{"compound": "KScHf2O6", "space_group": "P4/mmm", "system": "on the lattice of KScTi2O6", "method": "GGA-PBE", "mean nearest-neighbor separation [Å]": 2.079, "mean distance between the hafnium site and the 6 closest atoms [Å]": 1.958}